DFT results

compound, symmetry, system, functional, average volume per atom [Å3/atom]
ordered PbSe0.5Te0.5, No. 166, -, PET-OMAD-S (machine-learned potential), 30.9
In2Ga2S3Se, No. 8, ε_biax = +3% in the (100) plane, r2SCAN+D3(BJ), 25.7
Ba3PbSbSe2Br, No. 71, -, GGA-PBEsol, 35.8
Fr2AgBiCl6, No. 225, -, PET-MAD-S 1.6 (machine-learned potential), 31.5